Compound, Space group, Theory, Result, lab value
AsHInNa, P63mc, PBEsol, atomic volume 20.9 Å³/atom, -
SSn, P21/m, WC, theoretical electronic band gap 0.33 eV, SSn (Pnma): band gap = 1.07 eV